Calculated properties

## hydroxylated monoclinic ZrO₂(001) with 7.5 bridging OH/nm², reaction O-H* + SiMe3(NMe2) → O-SiMe3* + HNMe2 (first ligand exchange), surface cell area 1.07 nm²
r2SCAN+rVV10 results
H-N distance at the transition state (a bond that the reaction forms): 1.05 Å
Si-O distance at the transition state (a bond that the reaction forms): 2.11 Å
O-H distance at the transition state (a bond that the reaction breaks): 2.13 Å
Si-N distance at the transition state (a bond that the reaction breaks): 1.90 Å
lower bound on the transition state's imaginary frequency: 90 cm-1

## Si(100)-(2×1), with one H on each dimer atom, reaction Si-H* + Ti(NMe2)4 → Si-Ti(NMe2)3* + HNMe2 (ligand exchange on a hydrogen-ended surface), 1.18 nm² cell
r2SCAN+rVV10 results
H-N distance at the transition state (a bond that the reaction forms): 1.30 Å
Ti-Si distance at the transition state (a bond that the reaction forms): 4.41 Å
Si-H distance at the transition state (a bond that the reaction breaks): 1.85 Å
Ti-N distance at the transition state (a bond that the reaction breaks): 2.04 Å
lower bound on the transition state's imaginary frequency: 864 cm-1

## SiO₂(101) surface (α-cristobalite) bearing 4.9 OH/nm² as single silanols, reaction O-Sn(NMe2)3* → O-Sn(NMe2)(NMeCH2)* + HNMe2 (hydrogen transfer between ligands; following O-H* + Sn(NMe2)4 → O-Sn(NMe2)3* + HNMe2; the grafted Sn is bonded to one O of the surface), surface cell area 1.63 nm²
r2SCAN+rVV10 results
H-N distance at the transition state (a bond that the reaction forms): 1.13 Å
Sn-C distance at the transition state (a bond that the reaction forms): 2.53 Å
C-H distance at the transition state (a bond that the reaction breaks): 1.75 Å
Sn-N distance at the transition state (a bond that the reaction breaks): 2.20 Å
lower bound on the transition state's imaginary frequency: 361 cm-1

## hydroxylated HfO₂ (monoclinic) (1̄11), 2.3 terminal + 2.3 bridging OH/nm^2, reaction O-H* + Ta(NMe2)5 → O-Ta(NMe2)4* + HNMe2 (first ligand exchange), surface cell area 1.31 nm²
r2SCAN+rVV10 results
H-N distance at the transition state (a bond that the reaction forms): 1.52 Å
Ta-O distance at the transition state (a bond that the reaction forms): 2.20 Å
O-H distance at the transition state (a bond that the reaction breaks): 1.09 Å
Ta-N distance at the transition state (a bond that the reaction breaks): 2.27 Å
lower bound on the transition state's imaginary frequency: 189 cm-1

## NH₂/NH-terminated β-Si₃N₄(0001) (6.0 NH₂ nm⁻², 6.0 NH nm⁻²), reaction N-H* + Ta(NtBu)(NEt2)3 → N-Ta(NtBu)(NEt2)2* + HNEt2 (first ligand exchange), surface cell area 1.50 nm²
r2SCAN+rVV10 results
H-N distance at the transition state (a bond that the reaction forms): 1.32 Å
Ta-N distance at the transition state (a bond that the reaction forms): 2.46 Å
N-H distance at the transition state (a bond that the reaction breaks): 1.32 Å
Ta-N distance at the transition state (a bond that the reaction breaks): 2.24 Å
lower bound on the transition state's imaginary frequency: 1255 cm-1